We ran HSE06 hybrid DFT on Pt on In's site in zinc-blende InP (F-43m) (charge +1, spin 1, about Cs symmetry, nucleus: P with 1 Pt at 2.36 Å and 3 In at 2.60 to 2.61 Å, 2.36 Å from the atom with the most spin) (remark: the ground state is unsure; the isotropic part lacks core polarization) and found that its ³¹P HFC A_xx (principal value of smallest magnitude) is 100 MHz, its ³¹P hyperfine parameter A_yy (principal value of intermediate magnitude) is 119 MHz and its ³¹P HFC A_zz (principal value of largest magnitude) is 212 MHz.